Simulation summary

According to PBEsol ΔSCF on HSE06 geometries, an N atom (bonded to 3 Ga at 1.91 to 1.97 Å and 1 Al at 1.93 Å; 2.3 Å from the defect's centre; 1.6 Å into the Al0.25Ga0.75N from the interface at the N face (000-1) of GaN) at interstitial H (charge -1; 0.3 Å into the Al0.25Ga0.75N from the interface at the N face (000-1) of GaN) in a stack of coherently strained Al0.25Ga0.75N on GaN(0001) (remark: atoms' shifts narrowly missed their lab check; one small model of the interface; the alloy is an ordered stand-in) has a ΔBE (N 1s, same atom, with defect minus without) of -0.73 eV, an initial-state component of the N 1s CLS vs. the same atom in the defect-free cell of -0.71 eV and a final-state contribution to the N 1s core-level shift relative to the same atom without the defect of -0.02 eV.

At the r2SCAN ΔSCF level, a complex of substitutional N and substitutional In in diamond-cubic germanium (at the measured lattice, charge 0, atom: N with 3 Ge at 2.06 Å and 1 In at 2.34 Å, part of the defect) (remark: such values missed their lab check; one k-point can split like atoms by about 0.3 eV; less sure, as charge may have moved towards the hole) shows a ΔEB(N 1s) relative to N_Ge (q = -1) of 1.13 eV and a final-state component of the N 1s CLS (vs. N_Ge with q = -1) of -0.21 eV.